model 2 of the a-SiO$_2$/a-InGaZnO$_4$ interface with a nearby O vacancy and added N, 2.3 Å deep in a-InGaZnO$_4$, measured from interface 1
functional: HISS
remark: one site in one model; the defect moves or rebonds away from this site; an unsure charge correction; a lower structure may be missing; includes a wider rearrangement of the stack; not checked against measurements
energy change on passivation, atoms exchanged with N$_2$ molecules, Fermi level at midgap of amorphous InGaZnO$_4$ (negative if exothermic): 3.64 eV
ΔE$_{pass}$ for NH$_3$ → passivated defect + 3/2 H$_2$, E$_F$ at midgap of a-InGaZnO$_4$ (negative = exothermic): 4.87 eV

O vacancy with added N near the amorphous Al$_2$O$_3$/amorphous InGaZnO$_4$ interface, 1.5 Å deep in a-InGaZnO$_4$, measured from interface 1
functional: HSE06
remark: one site in one model; a nearby site is lower; a lower state of another sort isn't counted; a lower structure may be missing; the passivant doesn't stay bonded at the defect; the defect moves or rebonds away from this site; its depth differs with its charge; not checked against measurements
energy change on passivation, atoms exchanged with N$_2$ molecules, Fermi level at midgap of amorphous InGaZnO$_4$ (negative if exothermic): 1.54 eV
ΔE$_{pass}$ for NH$_3$ → passivated defect + 3/2 H$_2$, E$_F$ at midgap of a-InGaZnO$_4$ (negative = exothermic): 2.65 eV